Computed values

According to DFT (r2SCAN), CoSi2 (Fm-3m) (fluorite-type structure, under a constant hydrostatic pressure of 4 GPa, in tension along [100], other stresses relaxed, stress and strain counted from the hydrostatic state) (remark: run without spin, though a magnetic state lies lower at the highest stress) has a dilatation at 1% applied strain in tension of 0.2 %, a dilatation at 2.5% applied strain in tension of 0.6 %, a dilatation at 5% applied strain in tension of 1.2 %, a dilatation at 7.5% applied strain in tension of 1.8 %, a dilatation at 10% applied strain in tension of 2.5 % and a dilatation at 12.5% applied strain in tension of 3.1 %. According to PBEsol + Landauer transport, the Si-terminated fluorite NiSi2(111) / 7 atomic planes of N-terminated rock-salt TaN(111) / Si-terminated fluorite NiSi2(111) junction (bottom/middle/top, surface cell ratio 3:4:3, ε_max = 3%, in-plane rotation of close-packed rows between adjacent crystals 30° (lower interface), 30° (upper interface), leads co-oriented) (remark: the same calculation in r2SCAN missed its lab check on sharp joins of pure metals; an idealized interface) has a Sharvin-corrected specific resistance of 5.64 fΩ m², a ⟨R⟩, average electron reflection probability of 80.6 % and a ballistic Landauer conductance per unit area of 0.1431 ×10¹⁵ S/m². At the RPBE ΔSCF on r2SCAN+rVV10 geometries level, an N atom (bonded to 2 C and Zr; one of 2 alike) of intact adsorbed Zr(NMe2)4 on Ir(111)-(2×2) with 0.25 ML of O in fcc sites (0.98 nm⁻² coverage) (remark: its lab check passed, but had no case like this) shows a N 1s binding energy (referenced to the Fermi level, calibrated to one measured line) of 397.41 eV. At the r2SCAN with HSE06 band edges level, vanadium on the Be site in wurtzite BeO (remark: such peaks were too low in GaN; this method missed its lab check on levels) shows an emission peak energy for radiative hole capture in charge state 0 of 4.21 eV.